DFT results

amorphous Si₃N₄ with surface densities of 4.3 NH₂ and 4.3 NH per nm², reaction [C2H3O2]* + Ru(acac)3 → acac* + [C2H3O2]Ru(acac)2 (Ru(acac)3 = tris(acetylacetonato)ruthenium) at a full inhibitor layer of acetic acid (bound by AcOH + NH2* → C2H3O2* + NH3; 4.3 per nm²), lateral cell area 1.16 nm², under 10 Pa of gas by transition-state theory on rev-vdW-DF2//r2SCAN+rVV10 (remark: not checked against measurements; crowded by its periodic images; from a constrained structure, not a true saddle; its edge-sharing tetrahedra may be unusually reactive; one patch of a glass that a learned potential made; the slab has a lower form; with estimated vibrations) => log10 of the rate constant of the reaction from the adsorbed state in s⁻¹ (250 °C) -29.1
methyl-modified amorphous SiO₂ (SiOCH surrogate, 2.8 Si-CH₃ and 1.4 OH groups/nm²) with O-H* converted to O-MoOF₃* by MoOF₄ through HF elimination, reaction MoOF3* + H2 → MoHF3(OH)*, lateral cell area 1.45 nm², under 10 Pa of gas by transition-state theory on optB88-vdW//r2SCAN+rVV10 (remark: not checked against measurements; one patch of a glass that a learned potential made; the adsorbed and transition states count from slightly different forms of the surface; the reference surface relaxed to a lower form; the slab may have a lower form; with estimated vibrations) => log10 of the rate constant of the reaction from the adsorbed state in s⁻¹ (250 °C) -9.6
amorphous Al₂O₃ surface bearing 7.2 OH groups per nm², reaction O-H* + RuCpEt(CO)2 → O-Ru(C5H5)(CO)2* + C2H6 (RuCpEt(CO)2 = dicarbonyl(cyclopentadienyl)(ethyl)ruthenium), lateral cell area 1.11 nm², under 10 Pa of gas by transition-state theory on rev-vdW-DF2//r2SCAN+rVV10 (remark: this method missed its lab check on sticking probabilities; includes a surface proton's move; one patch of a glass that a learned potential made; the saddle may be that of another motion; the slab has a lower form; with estimated vibrations) => log10 of the rate constant of the reaction from the adsorbed state in s⁻¹ (250 °C) -2.8
clean Ru(0001) surface, reaction HfCp(NMe2)3 → Hf(C5H5)(NMe2)2* + NMe2* (HfCp(NMe2)3 = (cyclopentadienyl)tris(dimethylamido)hafnium) at a full inhibitor layer of diethyl sulfide (bound by Et2S → C2H5S* + C2H5*; 2.5 per nm²), lateral cell area 1.57 nm², under 10 Pa of gas by transition-state theory on rev-vdW-DF2//r2SCAN+rVV10 (remark: not checked against measurements; from a constrained structure, not a true saddle; the inhibitors move aside, over an unknown barrier; with estimated vibrations) => log10 of the rate constant of the reaction from the adsorbed state in s⁻¹ (250 °C) -14.1
amorphous HfO2 with 6.7 OH per nm², reaction O-H* + HfCl4 → O-HfCl3* + HCl at a full inhibitor layer of 2,2,6,6-tetramethyl-3,5-heptanedione (enol) (bound by Hthd + OH* → C11H19O2* + H2O; 1.7 per nm²), 1.19 nm² cell, gas at 10 Pa by transition-state theory on optB88-vdW//r2SCAN+rVV10 (remark: not checked against measurements; a surface atom is drawn up, over an unknown barrier; an unconfirmed saddle; one patch of a glass that a learned potential made; with estimated vibrations) => log10 of the rate constant of the reaction from the adsorbed state in s⁻¹ (250 °C) 3.1
clean W(110) surface, reaction Mo(NtBu)2(NMe2)2 → Mo(NtBu)2(NMe2)* + NMe2* (Mo(NtBu)2(NMe2)2 = bis(tert-butylimido)bis(dimethylamido)molybdenum) at a full inhibitor layer of pyridine (bound by pyridine → C5H4N* + ½ H2; 4.7 per nm²), less one molecule per cell,, lateral cell area 1.48 nm², under 10 Pa of gas by transition-state theory on rev-vdW-DF2//r2SCAN+rVV10 (remark: not checked against measurements; from a constrained structure, not a true saddle; with estimated vibrations) => log10 of the rate constant of the reaction from the adsorbed state in s⁻¹ (250 °C) -20.4